DFT results

According to r2SCAN, a (100)-oriented CsSrBi surface [P4/nmm] (slab thickness = 11.4 Å) has a surface energy of 0.4 J/m².
According to PET-MAD-S 1.6 (machine-learned potential), a (100)-oriented Ra2MgF6 surface [I4/mmm] (slab thickness = 8.2 Å) has a surface energy of 0.6 J/m².